With DFT-HSE06, we obtain for CsTlPb2Br6 [R3] a calculated minimum direct band gap of 2.96 eV, a calculated band gap in the presence of spin-orbit coupling of 1.76 eV and a calculated minimum direct band gap with spin-orbit coupling of 1.77 eV.